{"formula": "CuFe2(P2O7)2", "sg": "P21/c", "xc": "r²SCAN+U", "effective valence band density of states (300 K) [cm⁻³]": 1.2e+20, "valence-band separation Ev1 − Ev2 within the VBM spin channel [eV]": 0.00, "energy separation between the spin-up and spin-down valence-band maxima [eV]": 0.36}
{"formula": "intermetallic ScPdIn₂", "sg": "I4/mmm, tetragonal", "xc": "DFT-r2SCAN", "ε2 at 0.5 eV excluding the intraband (Drude) term": 75, "ε2 at 0.75 eV excluding the intraband (Drude) term": 48, "ε2 at 1 eV excluding the intraband (Drude) term": 37, "ε2 at 1.25 eV excluding the intraband (Drude) term": 36, "ε2 at 1.5 eV excluding the intraband (Drude) term": 29, "ε2 at 2 eV excluding the intraband (Drude) term": 19}
{"formula": "NiTi3Te6", "sg": "R-3", "xc": "DFT-r2SCAN", "saturation magnetization [T]": 0.007, "spin polarisation P(EF) [%]": 52}
{"formula": "CaC2O4", "sg": "C2/m", "xc": "DFT-r2SCAN", "distance to the convex hull [meV atom⁻¹]": 70, "cohesive energy [eV per atom]": 6.06, "calculated density [g cm⁻³]": 1.94}
{"formula": "intermetallic CaTi₂Ga₄", "sg": "I4/mmm, tetragonal", "xc": "DFT-r2SCAN", "smallest gallium–gallium separation d_min [Å]": 2.67, "smallest titanium–titanium separation d_min [Å]": 2.74, "distance between the nearest calcium and gallium atoms [Å]": 2.90}
{"formula": "YCu2O4", "sg": "C2/c", "xc": "DFT-r2SCAN", "CBM effective mass [m0]": 1.10}
{"formula": "LiSiON", "sg": "Pca2₁, orthorhombic", "xc": "DFT-r2SCAN", "CBM effective mass [m0]": 0.52}
{"formula": "MnCr₂TeO₈", "sg": "Cmmm, orthorhombic", "xc": "r²SCAN+U", "elastic constant C11 [GPa]": 540, "elastic constant C12 [GPa]": 20.5, "elastic constant C13 [GPa]": 159, "elastic constant C22 [GPa]": 413, "elastic constant C23 [GPa]": 126, "elastic constant C33 [GPa]": 476}
{"formula": "intermetallic ScGaAl", "sg": "Immm, orthorhombic", "xc": "DFT-r2SCAN", "wavelength at the reflectance minimum [nm]": 520, "reflectivity at the dip [%]": 47}
{"formula": "Ba2Pd6CuGe", "sg": "C2/m", "xc": "DFT-r2SCAN", "average QTAIM atomic volume of Ba [Å³]": 25.8, "average QTAIM atomic volume of Pd [Å³]": 21.5, "average QTAIM atomic volume of Cu [Å³]": 16.2, "average QTAIM atomic volume of Ge [Å³]": 16.8}
{"formula": "Cu₆ZnFe₂Sn₃S₁₂", "sg": "I-4, tetragonal", "case": "119Sn Mössbauer spectrum", "xc": "DFT-r2SCAN", "mean IS (vs. CaSnO₃ or SnO₂) [mm/s]": 1.74}
{"formula": "chromium rhenium oxide Cr₂ReO₆", "sg": "P4₂/mnm, tetragonal", "xc": "r²SCAN+U", "CBM effective mass [m0]": 1.20}
{"formula": "potassium sodium zinc fluoride K₂NaZnF₆", "sg": "Fm-3m, cubic", "xc": "DFT-r2SCAN", "computed E_CBM − E_VBM in the gapped spin channel [eV]": 7.51}
{"formula": "Fr₄O₅Te", "sg": "I4, tetragonal", "xc": "r²SCAN+rVV10", "cell volume per atom [Å³ per atom]": 24.5}
{"formula": "intermetallic EuRuSn₃", "sg": "Pm-3n, cubic", "xc": "DFT-r2SCAN", "distance between the nearest ruthenium and tin atoms [Å]": 2.68, "distance between the nearest europium and tin atoms [Å]": 3.40}
{"formula": "TiTa2Cr", "sg": "P4/mmm", "xc": "DFT-r2SCAN", "density of states at the Fermi level with spin-orbit coupling [per eV per atom]": 1.26, "cohesive energy including spin-orbit coupling [eV per atom]": 5.70}
{"formula": "CaSn2F6", "sg": "C2/c", "xc": "DFT-r2SCAN", "calcium electric field gradient (Vzz) [×10²¹ V/m²]": -1.39, "EFG asymmetry parameter η at the Ca site": 0.75, "absolute value of eQV_zz/h at the calcium nucleus [MHz]": 1.37, "highest ν_NQR(Ca) [MHz]": 0.275, "tin electric field gradient (Vzz) [×10²¹ V/m²]": -19.0, "EFG asymmetry parameter η at the Sn site": 0.27}
{"formula": "intermetallic SrPtCd", "sg": "Pnma, orthorhombic", "xc": "DFT-r2SCAN", "DOS(EF) [per eV per atom]": 0.34}
{"formula": "intermetallic CoZn₄", "sg": "I4/m, tetragonal", "xc": "DFT-r2SCAN", "magnetic moment [μ_B/atom]": 0.20}
{"formula": "chalcopyrite ZnSiSb₂", "xc": "r²SCAN+rVV10", "ΔHf [eV per atom]": 0.00}
{"formula": "intermetallic Cu₃Au₂Al", "sg": "Cmmm, orthorhombic", "xc": "DFT-r2SCAN", "absorption cross section per unit volume of a small sphere in water from 400 to 700 nm [μm²/μm³]": 26, "absorption cross section per unit volume of a small sphere in water from 700 to 1350 nm [μm²/μm³]": 1.8}
{"formula": "intermetallic Zr₃Co₂Rh", "sg": "Cmmm, orthorhombic", "xc": "DFT-r2SCAN", "cell volume per atom [Å³ per atom]": 17.0}
{"formula": "lanthanum platinum fluoride LaPtF₇", "sg": "P2₁/c, monoclinic", "xc": "DFT-r2SCAN", "K/G": 1.80, "longitudinal acoustic velocity [km/s]": 3.60, "speed of sound (transverse waves) [km/s]": 2.03, "Debye sound velocity vD [km/s]": 2.26, "Debye temperature θD [K]": 269, "κ_min [W m⁻¹ K⁻¹]": 0.68}
{"formula": "LiEuSiO₄", "sg": "P2₁/c, monoclinic", "xc": "DFT-r2SCAN", "CBM effective mass [m0]": 19.00}
{"formula": "YMgZn4", "sg": "F-43m", "xc": "DFT-r2SCAN", "cell volume per atom [Å³ per atom]": 17.6}
{"formula": "4H-NbSe₂", "xc": "DFT-HSE06", "maximum absolute site-projected moment within Nb spheres [μB]": 0.59}
{"formula": "Ti2VSbN", "sg": "Cmcm", "xc": "DFT-r2SCAN", "remark": "metallic, and in good metals electrons carry most of the heat", "K/G": 1.94, "longitudinal acoustic velocity [km/s]": 6.12, "speed of sound (transverse waves) [km/s]": 3.38, "Debye sound velocity vD [km/s]": 3.76, "Debye temperature θD [K]": 459, "κ_min [W m⁻¹ K⁻¹]": 1.2}
{"formula": "gold germanide Au₃Ge₂", "sg": "Cmcm, orthorhombic", "xc": "DFT-r2SCAN", "distance between the nearest gold and germanium atoms [Å]": 2.62}
{"formula": "calcium copper hafnium selenide Ca₂CuHfSe₅", "sg": "Cmc2₁, orthorhombic", "xc": "DFT-r2SCAN", "distance between the nearest copper and selenium atoms [Å]": 2.35, "distance between the nearest hafnium and selenium atoms [Å]": 2.68, "distance between the nearest calcium and selenium atoms [Å]": 2.95}
{"formula": "intermetallic Ca₃Ag₄In₇", "sg": "C2/m, monoclinic", "xc": "DFT-r2SCAN", "Ca 3d PDOS at EF (states/eV/Ca atom)": 0.41, "Ag 4d PDOS at EF (states/eV/Ag atom)": 0.046, "In 5s PDOS at EF (states/eV/In atom)": 0.065, "In 5p PDOS at EF (states/eV/In atom)": 0.40}
{"formula": "intermetallic MgHfIr₂", "sg": "P4/mmm, tetragonal", "xc": "DFT-r2SCAN", "real part of the dielectric constant at a wavelength of 633 nm": -0.81, "ε2 at 633 nm": 25}
{"formula": "ScPd2Ga2Sn", "sg": "P-3m1", "xc": "DFT-r2SCAN", "ħω_p (intraband, unscreened) [eV]": 5.59, "minimum Drude plasma frequency over polarization directions [eV]": 5.14, "lowest bulk plasmon energy [eV]": 12.60, "plasmonic quality factor −ε1/ε2 at 633 nm": 0.47, "solar absorptance of an opaque sample [%]": 35, "VLT (10 nm film) [%]": 28}